Computed values

Formula, Symmetry, Theory, Remark, net magnetic moment μ [μB/atom]
ScInSe3, R3m, r2SCAN+rVV10, -, 0.00
Ni3MnGe2, P6_3/mmc, r2SCAN+rVV10, -, 0.00
K2AsH, Cmcm, r2SCAN, -, 0.00
Sb2Se2S, R-3m, HSE06+D3, -, 0.00
Pd7Te, Fm-3m, PBEsol, -, 0.00
Sc4As3Te, Cmmm, r2SCAN+rVV10, -, 0.00
GaZn3Ti4, Pmmm, PBEsol, -, 0.00
BaY2F8, C2/m, r2SCAN+rVV10, -, 0.00
Ti2Ge3Si, Pmma, r2SCAN, -, 0.00
Ir2NiLa2, Cmce, r2SCAN, -, 0.00
WCu2O4, P-1, HSE06, -, 0.00
Nd2Ru2O7, Fd-3m, r2SCAN, 4f moments left out; the magnetic order is undecided, 0.00
HfCu2Ge, P6_3/mmc, r2SCAN, -, 0.00
Ga2Au2Sb, P6_3/mmc, r2SCAN, -, 0.00
SnC6P2H18Cl4, P2_1/c, r2SCAN+rVV10, -, 0.00
Pd5AuIn3, P63/mcm, r2SCAN, -, 0.00
Sn4Zr3Er2, P2_1/c, r2SCAN, 4f moments left out, 0.00
BiPbTl2, P4mm, r2SCAN, -, 0.00
SnGe2O6, C2/c, r2SCAN, -, 0.00
Ta3NbC4, P-6m2, r2SCAN, -, 0.00
MgRh2S4, Fd-3m, r2SCAN, -, 0.00
MgBaSi, P4/nmm, r2SCAN, -, 0.00
CuLiSe2, P2_1/c, r2SCAN+rVV10, -, 0.00
CaNdNi4P4, P4/mmm, r2SCAN, 4f moments left out, 0.00